We ran r²SCAN with spin-orbit coupling on monoclinic BiZn(OH)Te2·3H2O [Cm] and found that its CB-edge spin splitting Δc from r2SCAN is 46 meV, its linear spin-splitting coefficient at the conduction band minimum (r2SCAN) is 0.99 eV Å, its Rashba contribution to the spin texture at the conduction band edge (r2SCAN) is 98 %, its proportion of conduction band edge spin polarization along one axis, r2SCAN meta-GGA is 62 %, its r²SCAN-calculated overall uniaxial share of spin polarisation at the conduction band edge is 62 % and its valley splitting energy at the top of the valence band with the r2SCAN meta-GGA is 0.000 meV.
When monoclinic Y3AgCuAuTe6 [Cm] is calculated with r²SCAN's bands fitted to HSE06's (with spin-orbit coupling), the band-gap energy of the bands employed, from HSE06 with spin-orbit coupling (SOC) is 0.61 eV.